Calculated properties

Ga3AsP2 (space group Cmc21), (100) surface, 5.8 Å film; PET-OMat-S (machine-learned potential); γ$_{surf}$ 0.66 J/m^2
trigonal ZrOsP (space group P31m, no. 157), As on the P site ($\mathrm{As_{P}}$) (next to 6 Os and 3 Zr), 1/9 substitution; LAK (remark: doubtful: the average over energy may be far from the value at the Fermi level itself, and can even change the other way); electronic DOS in a window of about ±0.4 eV centered on the Fermi energy 0.419 states/eV per atom